| Crystal | System | Functional | Remark | Result |
|---|---|---|---|---|
| 4-atom magnesium nucleus on the surface of monolayer WSe2 | lowest form found, unreacted with the surface | PBEsol | the same calculation in r2SCAN+rVV10 missed its lab check; the program warned about an electronic state | energy to detach one atom as an isolated adatom 0.46 eV |
| SiO2 (amorphous, 4.1 surface OH per nm²) | Si atom (in Cl5Si2; bonded to 3 Cl and Si) of the adsorbed product of the step O-H* + Si2Cl6 → O-Si(SiCl3)Cl2* + HCl (SiCl3 = trichlorosilyl), coverage 0.69 per nm² | HSE06 ΔSCF on r2SCAN+rVV10 geometries | not checked against measurements; one small patch, and a learned potential made the glass; the surface is metastable, as it has a lower form; the product may have lower forms | core-level Si 2p3/2 binding-energy shift (relative to Si bonded to 3 Cl and Si in gaseous Si2Cl6) -0.52 eV |